Calculated properties

Compound; Symmetry; System; Theory; Remark; Result
NbTi2MoS8; P-6m2; uniaxial [11-20] strain of -0.8%; PBE+D3(BJ); -; "D(E) averaged from about 0.4 eV below to about 0.4 eV above E_F 0.400 states/eV per atom; elastic strain energy 0.655 meV atom⁻¹; uniaxial stress (tension positive) -1.304 GPa"
CuRh2Se4; Fd-3m; +1% biaxial strain in the (110) plane; GGA-PBE; doubtful: the average over energy may be far from the value at the Fermi level itself, and can even change the other way; D(E) averaged from about 0.4 eV below to about 0.4 eV above E_F 0.444 states/eV per atom
PtCo7Si4; Pmm2; -; WC; -; "D(E) averaged from about 0.4 eV below to about 0.4 eV above E_F 0.945 states/eV per atom; spin polarization near the Fermi level -7.05 %; maximum spin magnetic moment on a single atom 0.286 Bohr magnetons"
Nb2Mo2SSe7; P3m1; +1.6% uniaxial strain along [1-100], other dimensions held; DFT-LDA; doubtful; D(E) averaged from about 0.4 eV below to about 0.4 eV above E_F 0.384 states/eV per atom
W3ZrSSe7; P3m1; -; DFT-LDA; -; D(E) averaged from about 0.4 eV below to about 0.4 eV above E_F 0.203 states/eV per atom
Ge2V2Te5; P-3m1; 29% unlike-species pairs, P-3m1 ordering; vdW-DF-C09; doubtful; "D(E) averaged from about 0.4 eV below to about 0.4 eV above E_F 0.704 states/eV per atom; spin polarization near the Fermi level 92.58 %"
Ni3GeSi2; Pm; -; TPSS; -; D(E) averaged from about 0.4 eV below to about 0.4 eV above E_F 0.312 states/eV per atom
HfTi7N4; Imm2; +1.5% shear strain between [010] and [001]; GGA-PBEsol; -; "D(E) averaged from about 0.4 eV below to about 0.4 eV above E_F 0.500 states/eV per atom; elastic strain energy 0.400 meV atom⁻¹; shear stress τ 0.699 GPa"
Nb2CN; Imma; -; LAK; -; D(E) averaged from about 0.4 eV below to about 0.4 eV above E_F 0.343 states/eV per atom
Mn2CuAuIn8; P422; -; GGA-PBE; -; "D(E) averaged from about 0.4 eV below to about 0.4 eV above E_F 0.540 states/eV per atom; spin polarization near the Fermi level 1.78 %; maximum spin magnetic moment on a single atom 3.372 Bohr magnetons"
Pd4Se3S5; R3; (0001) in-plane biaxial strain of +1.6%; GGA-PBEsol; -; "D(E) averaged from about 0.4 eV below to about 0.4 eV above E_F 0.579 states/eV per atom; elastic strain energy 3.305 meV atom⁻¹; direction-averaged in-plane stress σ_ip (positive for tension) 2.026 GPa"
Ta7WC6Si2; Cm; uniaxial [001] strain of -1.6%; GGA-PBE; -; "D(E) averaged from about 0.4 eV below to about 0.4 eV above E_F 0.379 states/eV per atom; elastic strain energy 2.357 meV atom⁻¹; uniaxial stress (tension positive) -3.736 GPa"